Calculated properties

When AgReO4 in I41cd is calculated with HSE06 (remark: doubtful: it relaxed to a cell whose proportions differ from the given one's by over 8%), the bulk modulus is 22 GPa. When AgReO4 (I41/a) is measured, the bulk modulus is 31 GPa.
We ran MACE-MPA-0 (machine-learned potential) on SrIr2O6 in P-31m and found that its bulk modulus is 83 GPa.
We ran EAM (force field) on CoPd3Ni3 in R3m, no. 160 and found that its bulk modulus is 157 GPa.
We ran r2SCAN on Li7Au2 in P-31m, no. 162 and found that its bulk modulus is 28 GPa.
When Co2LiSi in Fm-3m, no. 225 (using the Co2FeSi cell parameters) is calculated with PET-OMat-S (machine-learned potential), the bulk modulus is 116 GPa.
When ScMnGe in P4/nmm, no. 129 is calculated with LDA, the bulk modulus is 123 GPa.
We ran SevenNet-0 (machine-learned potential) on CaFeF5 in Immm, no. 71 and found that its bulk modulus is 68 GPa.
We ran PBEsol on Fe3Ir in P4/mmm, no. 123 and found that its bulk modulus is 226 GPa.
When Cu3Ni3Cd2 in Pmmm (on the lattice of Pt3Ni3Cd2) is calculated with r2SCAN, the bulk modulus is 77 GPa.
When Ga3BP4 in Amm2, no. 38 is calculated with MACE-MPA-0 (machine-learned potential), the bulk modulus is 85 GPa.
When MnRu3Al2 in P4/mmm, no. 123 is calculated with PBEsol (remark: not the ground state), the bulk modulus is 230 GPa.
When BaTiSe3 in Pm-3m is calculated with PBEsol, the bulk modulus is 67 GPa.